Cu4Zr2Se3S3 (Cm), -4.5% biaxial strain in the (001) plane, other dimensions held
functional: vdW-DF3-opt1
calculated band gap: 0.18 eV